Computed values

m-hafnium(IV) oxide, S atom occupying an O lattice site complexed with Cu in an interstitial position, charge +2, spin 1/2, on the O site with 3 Hf at a mean 2.08 Å, about C1 symmetry, nucleus: Cu with 3 O at 1.91 to 1.95 Å, 1 S at 2.25 Å and 2 Hf at 2.60 to 2.61 Å, part of the defect and with the most spin | r²SCAN on HSE06 geometries | ∫(ρ↑ − ρ↓) dV over the atom's Voronoi cell: 0.492 electrons